First-principles data

A La atom occupying a Si lattice site (LaSi) in β-carborundum (neutral charge state with 1 unpaired electron) was studied in r2SCAN + T-matrix (remark: not checked against measurements; leaves out scattering by the defect's spin or reorientation), where its resonance frequency for phonon scattering equals 2.4 THz.